Task: estimate the DFT (r2SCAN) result for CsRbNiO₂ (space group Cmcm).
Answer: frequency of the highest optical mode at Γ in the computed cell 844.6 cm⁻¹, highest spin moment of any atom 1.314 μ_B and E_mix (ref. Cs₂NiO₂ and Rb₂NiO₂, both I4/mmm) 8.473 meV atom⁻¹

Task: estimate the r2SCAN+SOC result for Sr₂Zn₃Al (space group P-6m2).
Answer: V/N 25.4 Å3/atom